Simulation summary

crystal  space group  method  result
anti-K2NiF4-type K4OBr2  -  r²SCAN+rVV10  hole mass (in the ab plane) 1.2 m_e
Sn2MnF6  C2/c  r²SCAN+U+rVV10  effective density of valence states at 300 K 7.4e+19 per cm³; distance to the next valence band of its spin 0.24 eV; distance to the valence top of the other spin 0.38 eV